lone Zn ad-atom on Mo(110)
functional: transition-state theory on r2SCAN+rVV10
remark: this method missed its lab check on barriers
per-path rate constant for hopping in the lowest-barrier direction at 25 °C: 5.7e+07 s⁻¹
per-path rate constant for hopping in the lowest-barrier direction at 100 °C: 4.6e+08 s⁻¹
per-path rate constant for hopping in the lowest-barrier direction at 250 °C: 5e+09 s⁻¹
per-path rate constant for hopping in the lowest-barrier direction at 400 °C: 1.9e+10 s⁻¹

a single Mo adatom on Cu(100) with Zr in a quarter of its top layer
functional: transition-state theory on r2SCAN+rVV10
remark: not checked against measurements; the adatom is metastable, as it's lower once it enters or rearranges the surface; functionals disagree on its spin; the added element's arrangement is assumed; the prefactor is assumed, and may be tenfold off
per-path rate constant for hopping in the lowest-barrier direction at 25 °C: 1.5e+07 s⁻¹
per-path rate constant for hopping in the lowest-barrier direction at 100 °C: 2.5e+08 s⁻¹
per-path rate constant for hopping in the lowest-barrier direction at 250 °C: 6.8e+09 s⁻¹
per-path rate constant for hopping in the lowest-barrier direction at 400 °C: 4.5e+10 s⁻¹

lone Cu ad-atom on W(110)
functional: transition-state theory on RPBE with r2SCAN+rVV10's prefactor
remark: the same calculation in r2SCAN+rVV10 missed its lab check on barriers
per-path rate constant for hopping in the lowest-barrier direction at 25 °C: 3.5e+07 s⁻¹
per-path rate constant for hopping in the lowest-barrier direction at 100 °C: 2.6e+08 s⁻¹
per-path rate constant for hopping in the lowest-barrier direction at 250 °C: 2.6e+09 s⁻¹
per-path rate constant for hopping in the lowest-barrier direction at 400 °C: 9.4e+09 s⁻¹

isolated Mo adatom on one Au layer pseudomorphic with Ru(0001)
functional: transition-state theory on RPBE with r2SCAN+rVV10's prefactor
remark: not checked against measurements; the added element's arrangement is assumed; only a scale, as the barrier is under 3 kT
per-path rate constant for hopping in the lowest-barrier direction at 250 °C: 9.5e+10 s⁻¹
per-path rate constant for hopping in the lowest-barrier direction at 400 °C: 1.7e+11 s⁻¹